| Formula | Space group | Functional | Wavelength of the dip in R(λ) [nm] | R at the reflectance dip [%] |
|---|---|---|---|---|
| YMgAgCd | F-43m | r2SCAN | 550 | 31 |
| LaNi6Sn6 | Immm | r2SCAN | 410 | 46 |
| AuSbTeO6 | P-31c | r2SCAN | 460 | 10 |
| Sr2IrN | P4/mmm | r2SCAN+rVV10 | 690 | 40 |